{"compound": "In3PAs2", "space_group": "C222", "method": "LDA", "ΔE vs. C2221 order [meV/atom]": 1.218}